Li2AcInSe3S (space group Cm) by PET-OMat-S+D3(BJ) (machine-learned potential) (remark: without LO-TO splitting) -> highest Γ-point phonon frequency 377 cm⁻¹
ScGe2 (space group Cmcm), -1% biaxial strain in the (001) plane by r2SCAN+D3(BJ) -> volume 18 Å3/atom
hexagonal LaAgCuGa3 (space group P-6m2) by LAK -> near-Fermi-level density of states (DOS, window half-width ≈ 0.2 eV) 0.275 states/eV per atom
orthorhombic HfRhPtAu (space group Pmmm) by WC+SOC -> near-Fermi-level density of states (DOS, window half-width ≈ 0.2 eV) 0.094 states/eV per atom
hexagonal YHBr2 (space group P63/mmc) by rVV10 -> lowest ω_opt(Γ) (< 0 if imaginary) 20.36 cm⁻¹
rhombohedral Al5P3AsSb (space group R3m) by SOGGA -> calculated VBM–CBM gap 0.0 eV
GaAl5N5P (space group R3) by PET-OMAD-S (machine-learned potential) -> ΔEf -1.0 eV/atom
tetragonal La2PTe (space group P4/mmm) by MS0 -> volume 31 Å3/atom